Compound & Space group & Case & Theory & Remark & Result \\
\hline
RbAu2PSe4 & I222 & (010) surface, 16.0 Å film & GAM & doubtful: it includes the strain energy of another functional's geometry & E_surf 0.09 J/m2 \\
SrZnO2 & P3121 & - & DFT-HSE06 & - & VRH shear modulus G 34.31 GPa; isotropic Young's modulus in the Voigt–Reuss–Hill (VRH) scheme 92.40 GPa; elastic stiffness c11 153.7 GPa; elastic stiffness c12 90.94 GPa; elastic stiffness c13 70.63 GPa; elastic stiffness c33 136.3 GPa \\